First-principles data

At the DFT-HSE06 level, Mg replacing Ti (Mg$_\text{Ti}$) in CuNi$_{2}$Ti [Pmmn, orthorhombic] (1 in 8) shows a DOS within ~0.4 eV of E$_{F}$ of 0.400 states/eV per atom.
According to DFT-r2SCAN, a neutral Zr vacancy (site 2 of 3) in Zr5S8 [R-3m] (26-atom cell) has a DOS within ~0.4 eV of E$_{F}$ of 0.250 states/eV per atom.
According to DFT-PBEsol, Fe$_{2}$MnRh$_{9}$ [P4/mmm, tetragonal] (remark: not the ground state) has a DOS within ~0.4 eV of E$_{F}$ of 1.212 states/eV per atom, a spin polarization near the Fermi level of 29.10 % and a maximum local spin moment of 2.895 μB.
At the DFT-HSE06 level, neutral antisite Sr on the Bi sublattice (Sr$_\text{Bi}$) (site 2 of 2) in BiO$_{6}$Sr$_{3}$ [R$\bar{3}$, rhombohedral] (40-atom cell) shows a DOS within ~0.4 eV of E$_{F}$ of 0.815 states/eV per atom.
At the DFT-r2SCAN level, Ag$_{3}$AlSn$_{4}$Sr$_{2}$ [P$\bar{4}$m2, tetragonal] shows a DOS within ~0.4 eV of E$_{F}$ of 0.256 states/eV per atom.
At the DFT-PBEsol level, Ba replacing Sr (Ba$_\text{Sr}$) in AlSr$_{2}$Zn$_{7}$ [C222, orthorhombic] (1 in 6) shows a DOS within ~0.4 eV of E$_{F}$ of 0.487 states/eV per atom.
According to DFT-PBEsol, Zn replacing In (Zn$_\text{In}$) in InPdZr$_{6}$ [Pm$\bar{3}$, cubic] (1 in 4) has a DOS within ~0.4 eV of E$_{F}$ of 1.068 states/eV per atom.
At the DFT-PBEsol level, neutral antisite Cu on the Ni sublattice (Cu$_\text{Ni}$) in Cu$_{4}$Ni [I4/mmm, tetragonal] (25-atom cell) shows a DOS within ~0.4 eV of E$_{F}$ of 0.537 states/eV per atom.
According to DFT-PBEsol, neutral antisite Ta on the Cu sublattice (Ta$_\text{Cu}$) in Cu$_{2}$Ge$_{4}$TaTi [P4mm, tetragonal] (32-atom cell) has a DOS within ~0.4 eV of E$_{F}$ of 0.329 states/eV per atom.
According to DFT-r2SCAN, Y4SbBi3 [P2/c] has a DOS within ~0.4 eV of E$_{F}$ of 0.120 states/eV per atom.
At the DFT (LDA) level, Hg substituting for In in Ca2Zn3In [Cm] (1 in 4) shows a DOS within ~0.4 eV of E$_{F}$ of 0.513 states/eV per atom.
At the r2SCAN+SOC level, VCd3Ga3 [R-3m] shows a DOS within ~0.4 eV of E$_{F}$ of 0.386 states/eV per atom.
According to DFT-HSE06, a neutral Ir-site vacancy (V$_\text{Ir}$) (next to 6 Fe and 6 Ir) in FeIr$_{2}$ [P2$_{1}$/m, monoclinic] (24-atom cell) has a DOS within ~0.4 eV of E$_{F}$ of 0.582 states/eV per atom, a spin polarization near the Fermi level of -3.60 %, a total spin moment per cell of 0.796 μB and a maximum local spin moment of 3.545 μB.
According to DFT-PBEsol, a neutral Hf vacancy (site 1 of 4) in Hf6Zr2CN7 [Pmmm] (32-atom cell) has a DOS within ~0.4 eV of E$_{F}$ of 0.248 states/eV per atom.
At the HISS level, P replacing C (P$_\text{C}$) in Al$_{2}$CMo$_{3}$ [P4$_{1}$32, cubic] (1 in 4) shows a DOS within ~0.4 eV of E$_{F}$ of 0.479 states/eV per atom.
According to DFT-HSE06, a neutral Sn-site vacancy (V$_\text{Sn}$) (next to 1 Ge, 1 Si and 2 Sn) in Ge$_{2}$Si$_{7}$Sn$_{3}$ [Cm, monoclinic] (36-atom cell) has a DOS within ~0.4 eV of E$_{F}$ of 0.093 states/eV per atom.